[r²SCAN] B2 Ca1 Ir3 [P6/mmm, hexagonal], (10-11) surface plane: γ_surf = 2.1 J/m^2
[r²SCAN] Ba1 Cu1 [Pnma, orthorhombic], (001) surface plane (remark: perhaps lowered by a distortion): γ_surf = 0.5 J/m^2
[r²SCAN] white tin (Sn), (100) surface plane: γ_surf = 0.5 J/m^2; vs experimental value: Sn (I41/amd): mean surface energy 0.685 J/m² (at the melting point)
[r²SCAN] chalcopyrite CuAlS2 [I-42d], (101) surface: γ_surf = 0.6 J/m^2
[r2SCAN+rVV10] I6 Mg2 Pb1 [P-31m, trigonal], (10-10) surface plane: γ_surf = 0.2 J/m^2
[GGA-PBE] Be1 Pt2 [I4/mcm, tetragonal], (211) surface plane: γ_surf = 1.6 J/m^2
[GGA-PBE] C1 N2 Nb2 Y1 [P-3m1, trigonal], (01-12) surface plane: γ_surf = 1.2 J/m^2
[GGA-PBE] La2 Ru1 [Pnnm, orthorhombic], (010) surface plane: γ_surf = 0.8 J/m^2
[GGA-PBE] Lu2In [P63/mmc], (0001) surface: γ_surf = 1.2 J/m^2
[GGA-PBE] Al2 Ir2 La1 [P4/nmm, tetragonal], (001) surface plane, alternative termination: γ_surf = 1.5 J/m^2
[GGA-PBE] Ir2 Li1 Re1 [P-6m2, hexagonal], (0001) surface plane: γ_surf = 1.2 J/m^2
[r²SCAN] As8 Be1 Ga6 Zn1 [F-43m, cubic], (110) surface plane, alternative termination: γ_surf = 0.8 J/m^2
[r2SCAN+rVV10] Pd1 Tl2 [Fm-3m, cubic], (111) surface plane: γ_surf = 0.7 J/m^2
[r²SCAN] Cu1 N2 P1 [I-42d, tetragonal], (112) surface plane (remark: may be polar): γ_surf = 1.6 J/m^2
[r²SCAN] Mg2 Sn1 [P-62m, hexagonal], (11-20) surface plane: γ_surf = 0.7 J/m^2
[r2SCAN+rVV10] Ce1 H1 P1 [P63/mmc, hexagonal], (10-12) surface plane: γ_surf = 1.4 J/m^2
[r2SCAN+rVV10] Hf3 Na1 Pd4 Pt1 [P4/nmm, tetragonal], (001) surface plane: γ_surf = 0.2 J/m^2
[r²SCAN] Ca1 Lu1 Pd2 [Fm-3m, cubic], (110) surface plane: γ_surf = 0.9 J/m^2
[r2SCAN+rVV10] Ag1 Sc1 Se2 [R-3m, rhombohedral], (0001) surface plane, alternative termination (remark: may be polar): γ_surf = 1.1 J/m^2
[r²SCAN] Lu1 N4 Sc3 [R-3m, rhombohedral], (01-18) surface plane: γ_surf = 1.3 J/m^2
[r²SCAN] Ba2CuNiN2 [P-1], (100) surface: γ_surf = 0.7 J/m^2
[GGA-PBE] Ge1 V1 Zr1 [P4/nmm, tetragonal], (001) surface plane: γ_surf = 2.0 J/m^2
[r²SCAN] C1 O2 W2 [P-6m2, hexagonal], (0001) surface plane: γ_surf = 10.3 J/m^2
[r2SCAN+rVV10] Cs1 Pd1 Pt1 S3 [C2/m, monoclinic], (001) surface plane: γ_surf = 0.2 J/m^2